Calculated properties

Pd₂₀Te₇ in R-3, no. 148 | RPBE (remark: −1.92 eV on another face) | adsorption energy of O less that of OOH by RPBE: -2.14 eV